- Hf$_3$Ni$_2$Ge$_4$ (C2/m, no. 12): TM density of states within about 0.4 eV of the Fermi level 0.440 states/eV per atom
- (11$\bar{2}$0)-oriented TaVB$_4$ surface (P6/mmm, no. 191), thickness t = 6.1 Å: r2SCAN density of states within about 0.2 eV of the Fermi level 0.236 states/eV per atom